Simulation summary

| Compound | Case | Method | Remark | Result |
|---|---|---|---|---|
| the reaction AlI3* → AlI2* + I* on Al/Ni-terminated NiAl(110) precovered with 3.0 Me-amd per nm² | 1.64 nm² cell, Me-amd: N,N'-dimethylacetamidinate | rev-vdW-DF2 | this method missed its lab check on clean surfaces' barriers; a pose with a barely broken bond is lower; an adsorbed state may be short-lived; it may split as it lands; no saddle, as the path falls straight to the products | energy of the proposed path's top above the adsorbed reactant 0.14 eV |
| PF3* → PF2* + F* on the Al-terminated Ni2Al3(10-11) surface | - | rev-vdW-DF2 | this method missed its lab check; an adsorbate has partly split; no saddle, as the path falls straight to the products; further bonds break past the saddle | energy of the proposed path's top above the adsorbed reactant 0.00 eV |
| MoO2Br2* → MoO2Br* + Br* on Cl-precovered, Si-terminated Mo3Si(110) (7.4 Cl/nm²) | 1.35 nm² surface supercell | r²SCAN+rVV10//rev-vdW-DF2 | the same calculation in rev-vdW-DF2 missed its lab check on clean surfaces' barriers; the layer rearranges into a higher form than its reference, and a lower one may exist; the barrier may be far too high, as the top wasn't joined to the reactant; no saddle, as the path falls straight to the products | energy of the proposed path's top above the adsorbed reactant 0.65 eV; energy of the proposed path's top relative to the gas-phase reactant -0.84 eV |
| reaction Ir(C2H4)2(acac)* → Ir(C2H4)(acac)* + C2H4* on Ir(111) precovered with 6.2 CH3 per nm² | 1.61 nm² cell, acac: acetylacetonate | rev-vdW-DF2 | this method missed its lab check on clean surfaces' barriers; a lower path may have been missed; no saddle was found on the path | energy of the proposed path's top above the adsorbed reactant 1.61 eV; energy of the proposed path's top relative to the gas-phase reactant 0.89 eV |
| elementary step CoH(PF3)4* → Co(PF3)4* + H* on CoSi(100) (Co/Si termination, Si precoverage 12.8 nm⁻²) | 1.56 nm² surface supercell | r²SCAN+rVV10//rev-vdW-DF2 | the same calculation in rev-vdW-DF2 missed its lab check on clean surfaces' barriers; no saddle was found on the path; the slab's lower magnetic state isn't used | energy of the proposed path's top above the adsorbed reactant 0.70 eV; energy of the proposed path's top above the separately adsorbed products 1.79 eV; energy of the proposed path's top relative to the gas-phase reactant 0.00 eV |
| the reaction Ta(HCl)NCl4* → TaNCl4* + HCl* on N-terminated ε-TaN(10-11) | - | rev-vdW-DF2 | this method missed its lab check; no saddle, as the path falls straight to the products; a reactant or product has no intact minimum; further bonds break past the saddle | energy of the proposed path's top above the adsorbed reactant 0.22 eV |